DFT results

[harmonic transition-state theory on optB88-vdW//rev-vdW-DF2] surface reaction SiBrCl_ads → SiCl_ads + Br_ads on C54-type TiSi2(131) terminated by both Si and Ti atoms (axis convention a < b < c) (remark: the same calculation in rev-vdW-DF2 missed its lab check on barriers; further bonds break past the saddle): log10 of the forward rate constant in s⁻¹ (200 °C) = 12.3, log10 of the forward rate constant in s⁻¹ (300 °C) = 12.3, log10 of the forward rate constant in s⁻¹ (400 °C) = 12.3, log10 of the backward rate constant in s⁻¹ (300 °C, per site at unit coverages) = 10.1
[harmonic transition-state theory on optB88-vdW//rev-vdW-DF2] the reaction MoH2Cp2* → MoHCp2* + H* on Si-terminated Mo3Si(110) (remark: the same calculation in rev-vdW-DF2 missed its lab check on barriers): log10 of the forward rate constant in s⁻¹ (200 °C) = 10.1, log10 of the forward rate constant in s⁻¹ (300 °C) = 10.8, log10 of the forward rate constant in s⁻¹ (400 °C) = 11.3, log10 of the backward rate constant in s⁻¹ (300 °C, per site at unit coverages) = 11.1, log10 of the reaction probability per collision from the gas (300 °C) = 0.0
[harmonic transition-state theory on r²SCAN+rVV10//rev-vdW-DF2] scission of surface-bound CHCC into surface-bound CH and C2 on the Al termination of θ-CuAl2(001) (remark: the same calculation in rev-vdW-DF2 missed its lab check on barriers; the surface itself rearranges): log10 of the forward rate constant in s⁻¹ (200 °C) = 0.2, log10 of the forward rate constant in s⁻¹ (300 °C) = 2.4, log10 of the forward rate constant in s⁻¹ (400 °C) = 4.0
[harmonic transition-state theory on r²SCAN+rVV10//rev-vdW-DF2] the reaction BHOC(CH3)(CHC(CH3)(O))* → acac* + BH* on Mo(110), acac: acetylacetonate (remark: the same calculation in rev-vdW-DF2 missed its lab check on barriers): log10 of the forward rate constant in s⁻¹ (200 °C) = 3.9, log10 of the forward rate constant in s⁻¹ (300 °C) = 5.5, log10 of the forward rate constant in s⁻¹ (400 °C) = 6.6, log10 of the backward rate constant in s⁻¹ (300 °C, per site at unit coverages) = 2.4
[harmonic transition-state theory on rev-vdW-DF2] reaction Mo((CH3)3CN)(N(CH3)2)* → Mo((CH3)3CN)* + N(CH3)2* on Si-terminated hexagonal MoSi2(10-11) (remark: this method missed its lab check on barriers; the surface itself rearranges; no saddle, and the path may rise further): log10 of the forward rate constant in s⁻¹ (200 °C) = 7.0, log10 of the forward rate constant in s⁻¹ (300 °C) = 8.3, log10 of the forward rate constant in s⁻¹ (400 °C) = 9.2, log10 of the backward rate constant in s⁻¹ (300 °C, per site at unit coverages) = 3.7
[harmonic transition-state theory on rev-vdW-DF2] decomposition of adsorbed RhCl(CO)2 to adsorbed RhCl(CO) and adsorbed CO on Rh(111) with 6.0 preadsorbed Cl atoms per nm², 1.01 nm² cell (remark: this method missed its lab check on clean surfaces' barriers; an adsorbed state may be short-lived; may be too fast, as any rise to the separated fragments isn't counted): log10 of the forward rate constant in s⁻¹ (200 °C) = 7.7, log10 of the forward rate constant in s⁻¹ (300 °C) = 8.6, log10 of the forward rate constant in s⁻¹ (400 °C) = 9.2
[harmonic transition-state theory on optB88-vdW//rev-vdW-DF2] reaction Ru(C6H6)(tmm)* + O* → Ru(cyclo[CCHCHCHCHCH])(tmm)* + OH* on Ru(0001), tmm: trimethylenemethane (remark: the same calculation in rev-vdW-DF2 missed its lab check on barriers): log10 of the forward rate constant in s⁻¹ (200 °C, per site at unit coverages) = -3.2, log10 of the forward rate constant in s⁻¹ (300 °C, per site at unit coverages) = -0.4, log10 of the forward rate constant in s⁻¹ (400 °C, per site at unit coverages) = 1.5, log10 of the backward rate constant in s⁻¹ (300 °C, per site at unit coverages) = -19.7
[harmonic transition-state theory on RPBE//rev-vdW-DF2] reaction Ti(CH3NCH2)* → Ti* + CH3NCH2* on Al-terminated γ-TiAl(110) (remark: the surface itself rearranges; a much lower path may exist): log10 of the forward rate constant in s⁻¹ (200 °C) = -7.0, log10 of the forward rate constant in s⁻¹ (300 °C) = -3.5, log10 of the forward rate constant in s⁻¹ (400 °C) = -1.1, log10 of the backward rate constant in s⁻¹ (300 °C, per site at unit coverages) = 8.2
[harmonic transition-state theory on r²SCAN+rVV10//rev-vdW-DF2] the reaction CHNH2* → CHNH* + H* on Ir(111) (remark: the same calculation in rev-vdW-DF2 missed its lab check on barriers): log10 of the forward rate constant in s⁻¹ (200 °C) = 2.4, log10 of the forward rate constant in s⁻¹ (300 °C) = 4.3, log10 of the forward rate constant in s⁻¹ (400 °C) = 5.7, log10 of the backward rate constant in s⁻¹ (300 °C, per site at unit coverages) = 3.1
[harmonic transition-state theory on optB88-vdW//rev-vdW-DF2] scission of IrCl(CO)3* into Ir(CO)3* and Cl* on the (011) face of IrSi terminated by Si (axes b < a < c) (remark: the same calculation in rev-vdW-DF2 missed its lab check on barriers; it probably has a faster way to split): log10 of the forward rate constant in s⁻¹ (200 °C) = 6.7, log10 of the forward rate constant in s⁻¹ (300 °C) = 7.5, log10 of the forward rate constant in s⁻¹ (400 °C) = 8.0, log10 of the backward rate constant in s⁻¹ (300 °C, per site at unit coverages) = 2.3, log10 of the reaction probability per collision from the gas (300 °C) = 0.0
[harmonic transition-state theory on optB88-vdW//rev-vdW-DF2] reaction C2H2* → 2 CH* on N-terminated ε-TaN(10-11) (remark: the same calculation in rev-vdW-DF2 missed its lab check on barriers; a much lower path may exist): log10 of the forward rate constant in s⁻¹ (200 °C) = -10.7, log10 of the forward rate constant in s⁻¹ (300 °C) = -6.5, log10 of the forward rate constant in s⁻¹ (400 °C) = -3.5, log10 of the backward rate constant in s⁻¹ (300 °C, per site at unit coverages) = -11.4, log10 of the reaction probability per collision from the gas (300 °C) = 0.0
[harmonic transition-state theory on optB88-vdW//rev-vdW-DF2] CH3O_ads → CH3_ads + O_ads on silicon-terminated NbSi2(10-12) (remark: the same calculation in rev-vdW-DF2 missed its lab check on barriers; a structure isn't fully relaxed; the surface itself rearranges): log10 of the forward rate constant in s⁻¹ (200 °C) = 1.1, log10 of the forward rate constant in s⁻¹ (300 °C) = 3.3, log10 of the forward rate constant in s⁻¹ (400 °C) = 4.8
[harmonic transition-state theory on rev-vdW-DF2] CH2NH2* dissociation to CHNH2* + H* on the NiAl(110) surface exposing both Al and Ni (remark: this method missed its lab check on barriers): log10 of the forward rate constant in s⁻¹ (200 °C) = 6.6, log10 of the forward rate constant in s⁻¹ (300 °C) = 7.6, log10 of the forward rate constant in s⁻¹ (400 °C) = 8.4, log10 of the backward rate constant in s⁻¹ (300 °C, per site at unit coverages) = 9.1
[harmonic transition-state theory on optB88-vdW//rev-vdW-DF2] dissociation of adsorbed CH3CHCH2 into adsorbed CH2CHCH2 and H on Co(0001) (remark: the same calculation in rev-vdW-DF2 missed its lab check on barriers): log10 of the forward rate constant in s⁻¹ (200 °C) = 7.7, log10 of the forward rate constant in s⁻¹ (300 °C) = 8.7, log10 of the forward rate constant in s⁻¹ (400 °C) = 9.3, log10 of the backward rate constant in s⁻¹ (300 °C, per site at unit coverages) = 6.2, log10 of the reaction probability per collision from the gas (300 °C) = -0.2
[harmonic transition-state theory on optB88-vdW//rev-vdW-DF2] SiCl2I2* -> SiClI2* + Cl* on RhSi(011) with the MnP structure, Si-terminated, in the b < a < c setting (remark: the same calculation in rev-vdW-DF2 missed its lab check on barriers; a reactant or product has no intact minimum; further bonds break past the saddle): log10 of the forward rate constant in s⁻¹ (200 °C) = 10.2, log10 of the forward rate constant in s⁻¹ (300 °C) = 10.7, log10 of the forward rate constant in s⁻¹ (400 °C) = 11.0, log10 of the reaction probability per collision from the gas (300 °C) = 0.0
[harmonic transition-state theory on rev-vdW-DF2] the reaction H2* → 2 H* on Ni/Si-terminated NiSi(111) precovered with 10.4 Si per nm², 1.16 nm² cell (remark: this method missed its lab check on clean surfaces' barriers): log10 of the forward rate constant in s⁻¹ (200 °C) = 6.6, log10 of the forward rate constant in s⁻¹ (300 °C) = 7.2, log10 of the forward rate constant in s⁻¹ (400 °C) = 7.6, log10 of the backward rate constant in s⁻¹ (300 °C, per site at unit coverages) = -0.8, log10 of the reaction probability per collision from the gas (300 °C) = -4.4
[harmonic transition-state theory on optB88-vdW//rev-vdW-DF2] dissociation of adsorbed CH3CH2O into adsorbed CH3CHO and H on W(110) (remark: the same calculation in rev-vdW-DF2 missed its lab check on barriers): log10 of the forward rate constant in s⁻¹ (200 °C) = 4.6, log10 of the forward rate constant in s⁻¹ (300 °C) = 6.1, log10 of the forward rate constant in s⁻¹ (400 °C) = 7.1, log10 of the backward rate constant in s⁻¹ (300 °C, per site at unit coverages) = 3.6
[harmonic transition-state theory on rev-vdW-DF2] the reaction CNH* → CN* + H* on Sc/Si-terminated ScSi(010) (axes c < a < b) (remark: this method missed its lab check on barriers): log10 of the forward rate constant in s⁻¹ (200 °C) = 3.2, log10 of the forward rate constant in s⁻¹ (300 °C) = 5.1, log10 of the forward rate constant in s⁻¹ (400 °C) = 6.4
[harmonic transition-state theory on RPBE//rev-vdW-DF2] reaction Co(acac)3* + H* → Co(acac)2* + Hacac* on Al/Co-terminated CoAl(110), Hacac: acetylacetone (enol), acac: acetylacetonate (remark: a lower minimum lies just before the saddle; DFT didn't follow the whole path): log10 of the forward rate constant in s⁻¹ (200 °C, per site at unit coverages) = -0.7, log10 of the forward rate constant in s⁻¹ (300 °C, per site at unit coverages) = 1.7, log10 of the forward rate constant in s⁻¹ (400 °C, per site at unit coverages) = 3.5
[harmonic transition-state theory on optB88-vdW//rev-vdW-DF2] reaction TaI5* + SiCl3* → TaI4* + SiCl3I* on the Si-terminated TaSi2(10-12) surface (remark: the same calculation in rev-vdW-DF2 missed its lab check on barriers; the barrier may be far too high, as the path may not begin at the reactant's lowest pose; only an estimate, as no saddle converged; further bonds break past the saddle): log10 of the forward rate constant in s⁻¹ (200 °C, per site at unit coverages) = 4.1, log10 of the forward rate constant in s⁻¹ (300 °C, per site at unit coverages) = 5.6, log10 of the forward rate constant in s⁻¹ (400 °C, per site at unit coverages) = 6.6, log10 of the backward rate constant in s⁻¹ (300 °C, per site at unit coverages) = 5.9
[harmonic transition-state theory on rev-vdW-DF2] splitting of surface-bound SiHN(C(CH3)(NCH3))(CH3) into surface-bound SiN(C(CH3)(NCH3))(CH3) and one hydrogen adatom on the Ni-terminated (100) face of δ-phase Ni2Si (unit cell with b < a < c) (remark: this method missed its lab check on barriers; the surface itself rearranges): log10 of the forward rate constant in s⁻¹ (200 °C) = 12.5, log10 of the forward rate constant in s⁻¹ (300 °C) = 12.7, log10 of the forward rate constant in s⁻¹ (400 °C) = 12.9, log10 of the backward rate constant in s⁻¹ (300 °C, per site at unit coverages) = 12.4
[harmonic transition-state theory on optB88-vdW//rev-vdW-DF2] decomposition of surface-bound cyclopentadienyl into an adsorbed CCHCHCHCH ring and one hydrogen adatom on the aluminum-terminated (110) face of Al3Ta (remark: the same calculation in rev-vdW-DF2 missed its lab check on barriers): log10 of the forward rate constant in s⁻¹ (200 °C) = -3.4, log10 of the forward rate constant in s⁻¹ (300 °C) = -0.6, log10 of the forward rate constant in s⁻¹ (400 °C) = 1.4, log10 of the backward rate constant in s⁻¹ (300 °C, per site at unit coverages) = 6.0
[harmonic transition-state theory on rev-vdW-DF2] dissociation of Al(N(CH3)2)Cl* into AlCl* and N(CH3)2* on Al/Rh-terminated RhAl(110) (remark: this method missed its lab check on barriers): log10 of the forward rate constant in s⁻¹ (200 °C) = 5.4, log10 of the forward rate constant in s⁻¹ (300 °C) = 6.6, log10 of the forward rate constant in s⁻¹ (400 °C) = 7.5, log10 of the backward rate constant in s⁻¹ (300 °C, per site at unit coverages) = 10.6
[harmonic transition-state theory on rev-vdW-DF2] PtCl2(CO)2* + SiI3* → PtCl(CO)2* + SiClI3* on the Si-terminated PtSi(011) surface (b < a < c) (remark: this method missed its lab check on barriers; a pose with a barely broken bond is lower; the path may rise further; only an estimate, as no saddle converged): log10 of the forward rate constant in s⁻¹ (200 °C, per site at unit coverages) = 9.4, log10 of the forward rate constant in s⁻¹ (300 °C, per site at unit coverages) = 10.0, log10 of the forward rate constant in s⁻¹ (400 °C, per site at unit coverages) = 10.5